First-principles data

Calculations on TaNiB2 (Pnma) (r2SCAN structure, axes b < a < c) with r²SCAN yield a ρλ along the a axis at constant λ of 14.9 ×10⁻¹⁶ Ω m², a (ρ₀λ)_b, constant mean free path of 20.9 ×10⁻¹⁶ Ω m², a product of bulk resistivity and electron mean free path for current along c, with constant mean free path of 52.4 ×10⁻¹⁶ Ω m² and a resistivity-mean free path product ρλ in the constant-λ approximation (from the orientationally averaged conductivity) of 22.4 ×10⁻¹⁶ Ω m².
With RPBE, we obtain for D011 Al3Ni (remark: not checked against measurements) a ρλ along the a axis at constant λ of 18.6 ×10⁻¹⁶ Ω m², a (ρ₀λ)_b, constant mean free path of 12.2 ×10⁻¹⁶ Ω m², a product of bulk resistivity and electron mean free path for current along c, with constant mean free path of 15.9 ×10⁻¹⁶ Ω m² and a (ρ₀λ)_avg, average over transport directions, constant mean free path of 15.1 ×10⁻¹⁶ Ω m².
Calculations on MnP-type PdSi (Pnma, #62) (crystal structure from r2SCAN, cell edges b, a, c in order of increasing length) with HSE06 yield a ρλ along the a axis at constant λ of 10.9 ×10⁻¹⁶ Ω m², a (ρ₀λ)_b, constant mean free path of 14.9 ×10⁻¹⁶ Ω m², a product of bulk resistivity and electron mean free path for current along c, with constant mean free path of 16.6 ×10⁻¹⁶ Ω m² and a resistivity-mean free path product ρλ in the constant-λ approximation (from the orientationally averaged conductivity) of 13.7 ×10⁻¹⁶ Ω m².
With HSE06, we obtain for C14 YOs2 (P63/mmc) (r2SCAN structure) a ρλ along the a axis at constant λ of 14.1 ×10⁻¹⁶ Ω m², a product of bulk resistivity and electron mean free path for current along c, with constant mean free path of 9.50 ×10⁻¹⁶ Ω m² and a resistivity-mean free path product ρλ in the constant-λ approximation (from the orientationally averaged conductivity) of 12.2 ×10⁻¹⁶ Ω m².
Calculations on ScAgSn (P-62m) (r2SCAN structure) with r2SCAN with spin–orbit coupling yield a ρλ along the a axis at constant λ of 94.6 ×10⁻¹⁶ Ω m², a product of bulk resistivity and electron mean free path for current along c, with constant mean free path of 45.4 ×10⁻¹⁶ Ω m² and a resistivity-mean free path product ρλ in the constant-λ approximation (from the orientationally averaged conductivity) of 69.5 ×10⁻¹⁶ Ω m².
Calculations on Heusler Ni2ScAl with HSE06 (remark: not checked against measurements; this method has a lower state, which isn't used) yield a resistivity–mean free path product, constant-λ approximation of 8.78 ×10⁻¹⁶ Ω m².
With PBEsol, we obtain for LiCaSi2 (Pnma, #62) (crystal structure from r2SCAN, cell edges b, a, c in order of increasing length) a ρλ along the a axis at constant λ of 33.9 ×10⁻¹⁶ Ω m², a (ρ₀λ)_b, constant mean free path of 16.4 ×10⁻¹⁶ Ω m², a product of bulk resistivity and electron mean free path for current along c, with constant mean free path of 43.7 ×10⁻¹⁶ Ω m² and a resistivity-mean free path product ρλ in the constant-λ approximation (from the orientationally averaged conductivity) of 26.5 ×10⁻¹⁶ Ω m².
With HSE06, we obtain for Y3ReB7 (Cmcm) (r2SCAN structure, axes a < c < b) a ρλ along the a axis at constant λ of 23.3 ×10⁻¹⁶ Ω m², a (ρ₀λ)_b, constant mean free path of 80.2 ×10⁻¹⁶ Ω m², a product of bulk resistivity and electron mean free path for current along c, with constant mean free path of 63.0 ×10⁻¹⁶ Ω m² and a resistivity-mean free path product ρλ in the constant-λ approximation (from the orientationally averaged conductivity) of 42.1 ×10⁻¹⁶ Ω m².
With LAK, we obtain for Ni2Zn3Ge (Fd-3m, #227) (after r2SCAN structural relaxation) a resistivity–mean free path product, constant-λ approximation of 13.4 ×10⁻¹⁶ Ω m².
Calculations on BaAl2Ge2 (I4/mmm, #139) (after r2SCAN structural relaxation) with PBEsol yield a ρλ along the a axis at constant λ of 36.3 ×10⁻¹⁶ Ω m², a product of bulk resistivity and electron mean free path for current along c, with constant mean free path of 42.9 ×10⁻¹⁶ Ω m² and a resistivity-mean free path product ρλ in the constant-λ approximation (from the orientationally averaged conductivity) of 38.3 ×10⁻¹⁶ Ω m².
Calculations on LuPd2Si2 (I4/mmm, #139) with LAK (remark: not checked against measurements) yield a ρλ along the a axis at constant λ of 14.5 ×10⁻¹⁶ Ω m², a product of bulk resistivity and electron mean free path for current along c, with constant mean free path of 7.51 ×10⁻¹⁶ Ω m² and a (ρ₀λ)_avg, average over transport directions, constant mean free path of 11.1 ×10⁻¹⁶ Ω m².
Calculations on anti-Th3P4-type La4Sb3 (after r2SCAN structural relaxation) with LAK (remark: without dispersion, so weakly bound layers or chains may lie too far apart) yield a resistivity–mean free path product, constant-λ approximation of 25.6 ×10⁻¹⁶ Ω m².
With PBEsol, we obtain for Y2Al (Pnma, #62) (crystal structure from r2SCAN, cell edges b, a, c in order of increasing length) a ρλ along the a axis at constant λ of 24.5 ×10⁻¹⁶ Ω m², a (ρ₀λ)_b, constant mean free path of 29.5 ×10⁻¹⁶ Ω m², a product of bulk resistivity and electron mean free path for current along c, with constant mean free path of 20.9 ×10⁻¹⁶ Ω m² and a resistivity-mean free path product ρλ in the constant-λ approximation (from the orientationally averaged conductivity) of 24.5 ×10⁻¹⁶ Ω m².
With HSE06, we obtain for CsCl-type SrCd (after r2SCAN structural relaxation) a resistivity–mean free path product, constant-λ approximation of 13.7 ×10⁻¹⁶ Ω m².
With LAK, we obtain for YMg4Cu (Cmmm, #65) (r2SCAN cell and atomic positions, with b > a > c) a ρλ along the a axis at constant λ of 25.2 ×10⁻¹⁶ Ω m², a (ρ₀λ)_b, constant mean free path of 31.2 ×10⁻¹⁶ Ω m², a product of bulk resistivity and electron mean free path for current along c, with constant mean free path of 12.9 ×10⁻¹⁶ Ω m² and a resistivity-mean free path product ρλ in the constant-λ approximation (from the orientationally averaged conductivity) of 20.1 ×10⁻¹⁶ Ω m².
With LAK, we obtain for Sc2Au2Sn (P4/mbm) (r2SCAN structure) a ρλ along the a axis at constant λ of 43.5 ×10⁻¹⁶ Ω m², a product of bulk resistivity and electron mean free path for current along c, with constant mean free path of 8.75 ×10⁻¹⁶ Ω m² and a resistivity-mean free path product ρλ in the constant-λ approximation (from the orientationally averaged conductivity) of 18.7 ×10⁻¹⁶ Ω m².
With HSE06, we obtain for C49 HfSi2 (Cmcm, #63) (remark: not checked against measurements) a ρλ along the a axis at constant λ of 20.0 ×10⁻¹⁶ Ω m², a (ρ₀λ)_b, constant mean free path of 41.6 ×10⁻¹⁶ Ω m², a product of bulk resistivity and electron mean free path for current along c, with constant mean free path of 16.5 ×10⁻¹⁶ Ω m² and a (ρ₀λ)_avg, average over transport directions, constant mean free path of 22.3 ×10⁻¹⁶ Ω m².
Calculations on Ba2Cu3P4 (Ibam) (r2SCAN structure, axes c < a < b) with r2SCAN with spin–orbit coupling yield a ρλ along the a axis at constant λ of 23.6 ×10⁻¹⁶ Ω m², a (ρ₀λ)_b, constant mean free path of 39.4 ×10⁻¹⁶ Ω m², a product of bulk resistivity and electron mean free path for current along c, with constant mean free path of 29.1 ×10⁻¹⁶ Ω m² and a resistivity-mean free path product ρλ in the constant-λ approximation (from the orientationally averaged conductivity) of 29.4 ×10⁻¹⁶ Ω m².
Calculations on epsilon1-Cu3Ge (Pmmn, #59) (a < b setting) with r²SCAN (remark: not checked against measurements) yield a ρλ along the a axis at constant λ of 8.59 ×10⁻¹⁶ Ω m², a (ρ₀λ)_b, constant mean free path of 9.18 ×10⁻¹⁶ Ω m², a product of bulk resistivity and electron mean free path for current along c, with constant mean free path of 11.1 ×10⁻¹⁶ Ω m² and a (ρ₀λ)_avg, average over transport directions, constant mean free path of 9.51 ×10⁻¹⁶ Ω m².
With PBEsol, we obtain for Y3Ni4B4C3 (I4/mmm, #139) (after r2SCAN structural relaxation) a ρλ along the a axis at constant λ of 17.4 ×10⁻¹⁶ Ω m², a product of bulk resistivity and electron mean free path for current along c, with constant mean free path of 26.7 ×10⁻¹⁶ Ω m² and a resistivity-mean free path product ρλ in the constant-λ approximation (from the orientationally averaged conductivity) of 19.7 ×10⁻¹⁶ Ω m².
Calculations on A15 Mo3Ir (after r2SCAN structural relaxation) with r²SCAN (remark: the lattice has imaginary phonons at 295 K in one or more functionals) yield a resistivity–mean free path product, constant-λ approximation of 8.98 ×10⁻¹⁶ Ω m².
With PBEsol, we obtain for ZrGeTe (P4/nmm, #129) (after r2SCAN structural relaxation) a ρλ along the a axis at constant λ of 22.6 ×10⁻¹⁶ Ω m², a product of bulk resistivity and electron mean free path for current along c, with constant mean free path of 145 ×10⁻¹⁶ Ω m² and a resistivity-mean free path product ρλ in the constant-λ approximation (from the orientationally averaged conductivity) of 31.5 ×10⁻¹⁶ Ω m².
With r2SCAN with spin–orbit coupling, we obtain for YCd3 (Fm-3m, #225) (after r2SCAN structural relaxation) a resistivity–mean free path product, constant-λ approximation of 15.5 ×10⁻¹⁶ Ω m².
With PBEsol, we obtain for NiAs-type PtSb (P63/mmc) (r2SCAN structure) a ρλ along the a axis at constant λ of 10.2 ×10⁻¹⁶ Ω m², a product of bulk resistivity and electron mean free path for current along c, with constant mean free path of 10.9 ×10⁻¹⁶ Ω m² and a resistivity-mean free path product ρλ in the constant-λ approximation (from the orientationally averaged conductivity) of 10.4 ×10⁻¹⁶ Ω m².